Computed values

Task: estimate the HSE result for Fe4As4Te3Se in P1, No. 1.
Answer: alloy formation enthalpy from the P21/c parent compounds FeAsTe and FeAsSe 15.82 meV atom⁻¹